Computed values

wurtzite ZnO(0001) carrying 5.6 bridging OH groups per nm², etch step *Zn + *OH + HF(g) + NH3(g) → *Zn-F + H2O(g) + NH3(g) (HF turning OH into H2O, with NH3 as the proton's relay), cell area 1.08 nm²
functional: r2SCAN+rVV10
remark: not checked against measurements; a better way to the gas may need less; a higher saddle may lie on the way; a lower path may exist; the polar slab has an unscreened field; the saddle covers only a later part of the step
overall barrier (largest rise from any state to a later one, desorption included): 2.04 eV

diffusion of subsurface H toward the Si/Ti-terminated TiSi(210) surface, axes b < c < a, the most weakly bound atom of an adsorbed layer of 10.3 H atoms/nm² (10 per cell), with the others left on the surface, from its most stable site 2.15 to 4.3 Å deep to that up to 2.15 Å deep
functional: rev-vdW-DF2
remark: not checked against measurements; the saddle leads to a state with another adatom moved
overall barrier (without zero-point energy): 0.75 eV
zero-point correction to the barrier: 0.02 eV
rate prefactor (300 °C): 9.4e+12 s⁻¹

outward diffusion of F at the N-terminated ε-TaN(10-11) surface, 1.2 F atoms/nm², from its most stable site 2.15 to 4.3 Å deep to that up to 2.15 Å deep
functional: rev-vdW-DF2
remark: not checked against measurements; the saddle leads to a state with a displaced host atom
overall barrier (without zero-point energy): 2.69 eV
zero-point correction to the barrier: -0.03 eV
rate prefactor (300 °C): 1e+13 s⁻¹

hydroxylated rutile SnO2(110), with 4.7 terminal OH and 4.7 bridging OH per nm², reaction O-SnMe(NMe2)2* + H2O → O-SnMe(NMe2)(OH)* + HNMe2 (co-reactant's ligand exchange; following O-H* + SnMe(NMe2)3 → O-SnMe(NMe2)2* + HNMe2; the grafted Sn is bonded to one O and one OH of the surface), 1.29 nm² cell
functional: RPBE//r2SCAN+rVV10
remark: r2SCAN+rVV10 missed its lab check on barriers; a barrierless path may exist; a lower path may exist; a structure isn't fully relaxed; charge probably enters the slab's conduction band, so it's sensitive to the k-mesh and method; no saddle was found; sensitive to the slab's thickness
overall barrier (largest rise from any state to a later one, desorption included): 0.69 eV